Computed values

decomposition of adsorbed WCl to W and Cl adatoms on Si-terminated tetragonal-phase WSi2(112) already carrying 4.8 I adatoms per square nanometer, 1.24 nm² cell by r2SCAN+rVV10//rev-vdW-DF2 (remark: the same calculation in rev-vdW-DF2 missed its lab check on clean surfaces' barriers; the saddle has no imaginary mode on a rigid slab; the surface itself rearranges; the layer rearranges into a higher form than its reference, and a lower one may exist) → barrier height from the adsorbed reactant to the transition state 0.31 eV, ΔΔE_TS (covered − clean, each vs. gas phase) -0.45 eV
Re at the Σ5 (210)[001] symmetric tilt grain boundary in bcc W, substituting for W 1.0 Å from the boundary plane, one solute atom per 0.90 nm² by DFT (r2SCAN) (remark: this method missed its lab check) → solute segregation energy, referenced to a substitutional site in bulk W (negative values favour segregation) -0.51 eV
perovskite KTaO3 with 6 Nb for Ta in 8 formula units, one quasi-random cell, stress-free by r2SCAN+rVV10 (remark: not checked against measurements) → relative energy ΔE referenced to 0.25 perovskite KTaO3 and 0.75 perovskite KNbO3 6.0 meV per formula unit
amorphous InGaZnO4 (cooled at 3 K/ps), O atom (bonded to 2 Ga and 1 Zn; 3.79 Å from the defect) at an O vacancy with one H 2.9 Å away (charge -1; as H on metal; the missing O was bonded to 3 In; the metals nearest to the vacant site are In at 1.9 Å, In at 1.9 Å, In at 2.0 Å, Zn at 2.9 Å and Ga at 3.5 Å) by DFT (r2SCAN) (remark: such values missed their lab check; a learned potential made the glass; metals trap two of the electrons, and in HSE06 such forms are almost never as stable as charge +1; includes a lasting rearrangement of the glass) → ¹⁷O C_Q 3.13 MHz, asymmetry ηQ of the quadrupole coupling tensor 0.73